Computed values

According to transition-state theory on r2SCAN+rVV10, MoCl5 adsorbed on dimerized Si(100)-(2×1) surface saturated with one H atom per dimer atom (1.18 nm² surface unit cell) (remark: not checked against measurements) has an activation energy of non-dissociative desorption at 250 °C (Arrhenius) of 0.64 eV, a log10 of the pre-exponential factor for molecular desorption in s⁻¹ at 250 °C of 16.5, a common logarithm of k_des in s⁻¹ for the molecularly adsorbed species leaving intact at 150 °C of 8.9, a common logarithm of k_des in s⁻¹ for the molecularly adsorbed species leaving intact at 250 °C of 10.4, a common logarithm of k_des in s⁻¹ for the molecularly adsorbed species leaving intact at 350 °C of 11.3 and a common logarithm of k_des in s⁻¹ for the molecularly adsorbed species leaving intact at 450 °C of 12.0.
At the transition-state theory on optB88-vdW//r2SCAN+rVV10 level, MoO2Cl2 adsorbed on a full inhibitor layer of (diethylamino)trimethylsilane (bound by SiMe3(NEt2) + H* → SiC3H9* + C4H11N; 2.7 per nm²), less one molecule per cell, on non-crystalline Al2O3 with 7.2 surface OH groups per square nanometer (1.11 nm² surface unit cell) (remark: not checked against measurements; one patch of a glass that a learned potential made; the slab has a lower form; with estimated vibrations) shows an activation energy of non-dissociative desorption at 400 °C (Arrhenius) of 1.19 eV, a common logarithm of k_des in s⁻¹ for the molecularly adsorbed species leaving intact at 250 °C of 6.3, a common logarithm of k_des in s⁻¹ for the molecularly adsorbed species leaving intact at 400 °C of 8.9 and a common logarithm of k_des in s⁻¹ for the molecularly adsorbed species leaving intact at 550 °C of 10.5.
At the transition-state theory on optB88-vdW//r2SCAN+rVV10 level, (1-ethyl-1,4-cyclohexadiene)(ethylbenzene)ruthenium adsorbed on a full inhibitor layer of trimethoxy(propyl)silane (bound by Si(nPr)(OMe)3 → SiC5H13O2* + CH3O*; 1.7 per nm²), less one molecule per cell, on pristine TiN(100) (1.78 nm² surface unit cell) (remark: not checked against measurements; with estimated vibrations) shows an activation energy of non-dissociative desorption at 250 °C (Arrhenius) of 1.23 eV, a common logarithm of k_des in s⁻¹ for the molecularly adsorbed species leaving intact at 150 °C of 4.4, a common logarithm of k_des in s⁻¹ for the molecularly adsorbed species leaving intact at 250 °C of 7.2 and a common logarithm of k_des in s⁻¹ for the molecularly adsorbed species leaving intact at 350 °C of 9.1.
At the transition-state theory on ωB97M-V//r2SCAN+rVV10 level, methylsilane adsorbed on amorphous SiO2 with 4.1 OH per nm² (1.45 nm² cell) (remark: not checked against measurements; one patch of a glass that a learned potential made; the slab has a lower form) shows an activation energy of non-dissociative desorption at 250 °C (Arrhenius) of 0.42 eV, a common logarithm of k_des in s⁻¹ for the molecularly adsorbed species leaving intact at 150 °C of 10.0, a common logarithm of k_des in s⁻¹ for the molecularly adsorbed species leaving intact at 250 °C of 11.0, a common logarithm of k_des in s⁻¹ for the molecularly adsorbed species leaving intact at 350 °C of 11.6 and a common logarithm of k_des in s⁻¹ for the molecularly adsorbed species leaving intact at 450 °C of 12.0.
At the transition-state theory on optB88-vdW//r2SCAN+rVV10 level, HfCl4 adsorbed on a full inhibitor layer of benzotriazole (bound by benzotriazole → C6H4N3* + ½ H2; 4.7 per nm²), less one molecule per cell, on clean Cu(111) (1.48 nm² surface unit cell) (remark: not checked against measurements; the inhibitors move aside, over an unknown barrier; with estimated vibrations) shows an activation energy of non-dissociative desorption at 250 °C (Arrhenius) of 1.25 eV, a common logarithm of k_des in s⁻¹ for the molecularly adsorbed species leaving intact at 150 °C of 1.9, a common logarithm of k_des in s⁻¹ for the molecularly adsorbed species leaving intact at 250 °C of 4.8 and a common logarithm of k_des in s⁻¹ for the molecularly adsorbed species leaving intact at 350 °C of 6.7.
At the transition-state theory on optB88-vdW//r2SCAN+rVV10 level, H2O adsorbed on a full inhibitor layer of ethanol (bound by EtOH → C2H5O* + ½ H2; 5.9 per nm²) on bare Mo(110) (1.54 nm² cell) (remark: r2SCAN+rVV10 missed its lab check on layers' densities and losses; includes a rearrangement of the surface; the reference surface relaxed to a lower form) shows an activation energy of non-dissociative desorption at 250 °C (Arrhenius) of 0.45 eV, a common logarithm of k_des in s⁻¹ for the molecularly adsorbed species leaving intact at 150 °C of 11.5 and a common logarithm of k_des in s⁻¹ for the molecularly adsorbed species leaving intact at 250 °C of 12.6.
At the transition-state theory on rev-vdW-DF2//r2SCAN+rVV10 level, (cyclopentadienyl)tris(dimethylamido)hafnium adsorbed on a full inhibitor layer of hexafluoroacetylacetone (enol) (bound by Hhfac → C5HO2F6* + ½ H2; 2.5 per nm²), less one molecule per cell, on clean Ru(0001) (1.57 nm² surface unit cell) (remark: not checked against measurements; with estimated vibrations) shows an activation energy of non-dissociative desorption at 250 °C (Arrhenius) of 2.23 eV, a common logarithm of k_des in s⁻¹ for the molecularly adsorbed species leaving intact at 150 °C of -2.7, a common logarithm of k_des in s⁻¹ for the molecularly adsorbed species leaving intact at 250 °C of 2.4 and a common logarithm of k_des in s⁻¹ for the molecularly adsorbed species leaving intact at 350 °C of 5.8.
At the transition-state theory on optB88-vdW//r2SCAN+rVV10 level, HfCl4 adsorbed on a full inhibitor layer of HCOOH (bound by HCOOH + NH2* → CHO2* + NH3; 4.3 per nm²) on amorphous Si3N4 with 4.3 NH2 and 4.3 NH per nm² (1.16 nm² cell) (remark: not checked against measurements; one patch of a glass that a learned potential made; the slab has a lower form; with estimated vibrations) shows an activation energy of non-dissociative desorption at 250 °C (Arrhenius) of 1.58 eV, a common logarithm of k_des in s⁻¹ for the molecularly adsorbed species leaving intact at 150 °C of -1.7, a common logarithm of k_des in s⁻¹ for the molecularly adsorbed species leaving intact at 250 °C of 1.9 and a common logarithm of k_des in s⁻¹ for the molecularly adsorbed species leaving intact at 350 °C of 4.3.
At the transition-state theory on r2SCAN+rVV10 level, Mo(CO)6 adsorbed on a full inhibitor layer of octylphosphonic acid (bound by OctPO3H2 → PC8H18O3* + ½ H2; 5.4 per nm²) on clean W(110) (1.48 nm² surface unit cell) (remark: not checked against measurements; with estimated vibrations) shows an activation energy of non-dissociative desorption at 250 °C (Arrhenius) of 0.40 eV, a log10 of the pre-exponential factor for molecular desorption in s⁻¹ at 250 °C of 16.4, a common logarithm of k_des in s⁻¹ for the molecularly adsorbed species leaving intact at 150 °C of 11.6 and a common logarithm of k_des in s⁻¹ for the molecularly adsorbed species leaving intact at 250 °C of 12.6.
According to transition-state theory on rev-vdW-DF2//r2SCAN+rVV10, (dimethylamino)trimethylsilane adsorbed on Co(0001) at full monolayer H* coverage on fcc sites (0.84 nm² surface unit cell) (remark: not checked against measurements; another reaction may be faster) has an activation energy of non-dissociative desorption at 250 °C (Arrhenius) of 0.49 eV, a common logarithm of k_des in s⁻¹ for the molecularly adsorbed species leaving intact at 150 °C of 10.9, a common logarithm of k_des in s⁻¹ for the molecularly adsorbed species leaving intact at 250 °C of 12.0 and a common logarithm of k_des in s⁻¹ for the molecularly adsorbed species leaving intact at 350 °C of 12.8.
According to transition-state theory on r2SCAN+rVV10, tetrakis(dimethylamido)hafnium adsorbed on hydroxylated wz-ZnO(0001) slab with a bridging OH surface density of 5.6 nm⁻² (1.08 nm² surface unit cell) (remark: not checked against measurements; includes a rearrangement of the surface; the polar slab has an unscreened field) has an activation energy of non-dissociative desorption at 250 °C (Arrhenius) of 3.42 eV, a log10 of the pre-exponential factor for molecular desorption in s⁻¹ at 250 °C of 23.8, a common logarithm of k_des in s⁻¹ for the molecularly adsorbed species leaving intact at 150 °C of -17.0, a common logarithm of k_des in s⁻¹ for the molecularly adsorbed species leaving intact at 250 °C of -9.1, a common logarithm of k_des in s⁻¹ for the molecularly adsorbed species leaving intact at 350 °C of -3.9 and a common logarithm of k_des in s⁻¹ for the molecularly adsorbed species leaving intact at 450 °C of -0.1.
At the transition-state theory on HSE06-D3(BJ)//r2SCAN+rVV10 level, tetrakis(dimethylamido)hafnium adsorbed on a full inhibitor layer of methoxytrimethylsilane (bound by SiMe3(OMe) + H* → SiC3H9* + CH4O; 2.5 per nm²) on non-crystalline HfO2 with 6.7 surface OH groups per square nanometer (1.19 nm² surface unit cell) (remark: not checked against measurements; one patch of a glass that a learned potential made; with estimated vibrations) shows an activation energy of non-dissociative desorption at 250 °C (Arrhenius) of 0.91 eV, a common logarithm of k_des in s⁻¹ for the molecularly adsorbed species leaving intact at 150 °C of 8.3, a common logarithm of k_des in s⁻¹ for the molecularly adsorbed species leaving intact at 250 °C of 10.4 and a common logarithm of k_des in s⁻¹ for the molecularly adsorbed species leaving intact at 350 °C of 11.8.